First-principles data

HSE06 run on N_O defect near the Al2O3-on-GaN(0001) interface, 1.8 Å into the amorphous Al2O3 from interface 2, the N face, (000-1), of GaN against Al2O3, at a site bonded to 3 Al (remark: one site in one model; this method missed its lab check) finished: one third of the trace of the 14N hyperfine tensor A, atom with the most spin, charge state +2 = 36.5 MHz
HSE06 run on a Ga dangling bond (backed by three N) with added OH near the interface of Si3N4 on the polar faces of Al0.25Ga0.75N, 0.6 Å into the Al0.25Ga0.75N from interface 1, the metal face, (0001), of Al0.25Ga0.75N against Si3N4 (remark: one site in one model; the passivant also bonds to other atoms; its depth differs with its charge; this method missed its lab check) finished: one third of the trace of the 14N hyperfine tensor A, atom with the most spin, charge state +1 = 23.2 MHz